indium monotelluride (InTe) (C2/m, No. 12), -3% biaxial strain in the (001) plane
functional: PBE+D3(BJ)
remark: without LO-TO splitting
highest zone-center phonon frequency: 195 cm-1